* O1-nickel dioxide, Niᵢ: r2SCAN+rVV10 with HSE06 band edges N_unpaired (q = +2) 2
* ZnIn2Se2S2 (P1), Fe on Zn's site: r2SCAN+rVV10 with HSE06 band edges N_unpaired (q = +1) 5, N_unpaired (q = 0) 4